First-principles data

Substitutional chlorine on the carbon site in MAX-phase Mo2GaC (on 1 of 8 sublattice sites) was studied in vdW-DF-cx, where its density of states within about 0.4 eV of the Fermi level equals 0.570 states/eV per atom.

Within DFT-HSE06, substitutional lithium on the aluminum site in L12 TiAl3 (on 1 of 24 sublattice sites) is found to have a density of states within about 0.4 eV of the Fermi level of 0.405 states/eV per atom.

Within DFT-PBEsol, cubic Ir1 Mo1 Ti1 Zr1 in F-43m is found to have a density of states within about 0.4 eV of the Fermi level of 0.748 states/eV per atom.

rhombohedral Al4 La1 Pd2 Ru1 in R-3m was studied in DFT (LDA), where its density of states within about 0.4 eV of the Fermi level equals 0.437 states/eV per atom.

A neutral missing boron atom (site 1 of 2) in orthorhombic B2 Co1 Mn1 in Pmc21 (cell size N_atoms = 32) was studied in DFT-HSE06, where its density of states within about 0.4 eV of the Fermi level equals 0.203 states/eV per atom, its spin polarisation near the Fermi level equals 9.29 %, its net spin moment of the cell equals 35.05 μB and its largest spin moment on one atom equals 3.386 μB.

triclinic Pt4 S3 Se3 Te2 in P1 was studied in DFT-PBEsol, where its density of states within about 0.4 eV of the Fermi level equals 0.314 states/eV per atom.

Within DFT-PBEsol, face-centered cubic Rh is found to have a density of states within about 0.4 eV of the Fermi level of 1.371 states/eV per atom.

monoclinic Hf1 N6 Ti3 Zr2 in P2/m was studied in rev-vdW-DF2, where its density of states within about 0.4 eV of the Fermi level equals 0.431 states/eV per atom.

Pb2ZrNbO6 in R3m was studied in DFT (LDA), where its density of states within about 0.4 eV of the Fermi level equals 0.373 states/eV per atom.

A neutral missing palladium atom in cubic Ni4 Pd1 Pt1 in F-43m (cell size N_atoms = 24) was studied in r2SCAN+rVV10, where its density of states within about 0.4 eV of the Fermi level equals 1.139 states/eV per atom, its spin polarisation near the Fermi level equals -75.42 %, its net spin moment of the cell equals 15.26 μB and its largest spin moment on one atom equals 0.929 μB.

Within OFR2, substitutional silicon on the gallium site (5-fold site) in orthorhombic Ga3 La2 Ni1 Pt4 in C222 (on 1 of 9 sublattice sites) is found to have a density of states within about 0.4 eV of the Fermi level of 0.641 states/eV per atom.

Substitutional magnesium on the titanium site in trigonal Ag2 Hf1 S6 Ti2 in P-31m (with 16.7% magnesium) was studied in TM, where its density of states within about 0.4 eV of the Fermi level equals 0.487 states/eV per atom.

Within DFT-r2SCAN, substitutional antimony on the tungsten site in D019 WIr3 in P63/mmc (with 25% antimony) is found to have a density of states within about 0.4 eV of the Fermi level of 0.523 states/eV per atom.

Substitutional tin on the arsenic site in monoclinic As1 Cu3 S2 Se2 in C2 (on 1 of 4 sublattice sites) was studied in DFT-PBEsol, where its density of states within about 0.4 eV of the Fermi level equals 0.373 states/eV per atom.

1T-VSe2 in P-3m1 was studied in rVV10, where its density of states within about 0.4 eV of the Fermi level equals 0.701 states/eV per atom, its spin polarisation near the Fermi level equals 28.35 % and its largest spin moment on one atom equals 0.796 μB.

orthorhombic In3 Ir1 in Pnma was studied in DFT-r2SCAN, where its density of states within about 0.4 eV of the Fermi level equals 0.353 states/eV per atom.

tetragonal Bi1 Mg1 Pt6 in P4/mmm was studied in HISS, where its density of states within about 0.4 eV of the Fermi level equals 0.396 states/eV per atom.

A neutral platinum self-interstitial in tetragonal Ba1 Pt2 Zn2 in I4/mmm (cell size N_atoms = 25) was studied in HSE03, where its density of states within about 0.4 eV of the Fermi level equals 0.292 states/eV per atom.

Within DFT (LDA), substitutional phosphorus on the nitrogen site (site 1 of 2) in rhombohedral N4 Sc5 in R-3m (with 6.25% phosphorus) is found to have a density of states within about 0.4 eV of the Fermi level of 0.322 states/eV per atom.

Within AM05, substitutional indium on the lead site in beta-LiPb in Pm-3m (on 1 of 16 sublattice sites) is found to have a density of states within about 0.4 eV of the Fermi level of 0.358 states/eV per atom.

RuRh2Co2Al5 in Cm was studied in DFT-PBEsol (remark: doubtful: it relaxed to a cell whose proportions differ from the given one's by over 8%), where its density of states within about 0.4 eV of the Fermi level equals 0.247 states/eV per atom.

Within DFT-PBEsol, a neutral missing zirconium atom (site 1 of 2) in rhombohedral Ga1 N1 Zr2 in R3m (cell size N_atoms = 28) is found to have a density of states within about 0.4 eV of the Fermi level of 0.412 states/eV per atom.

orthorhombic Ag1 Se2 Yb1 in P212121 was studied in DFT-r2SCAN (remark: doubtful: two programs disagree under PBEsol), where its density of states within about 0.4 eV of the Fermi level equals 2.799 states/eV per atom.

Within DFT-HSE06, orthorhombic Cu1 Ga1 In1 Te4 in P222 is found to have a density of states within about 0.4 eV of the Fermi level of 0.441 states/eV per atom.